First-principles data

formula  symmetry  theory  electronic density of states near the Fermi level (within about 0.2 eV) [states/eV per atom]
Sc₂ZrGaN (scandium zirconium gallium nitride)  P4/mmm  SCAN+rVV10  0.461